First-principles data

hexagonal ZrNiGe in P63mc was studied in r2SCAN, where its formation energy from the elements equals -0.8 eV per atom. Within r2SCAN, Y6Fe2Zn in Immm is found to have a formation energy from the elements of 0.0 eV per atom. tetragonal ScInSn2 in P4/mmm was studied in r2SCAN, where its formation energy from the elements equals -0.3 eV per atom. Within r2SCAN+rVV10, tetragonal K4InI5 in I4/mmm is found to have a formation energy from the elements of -1.4 eV per atom.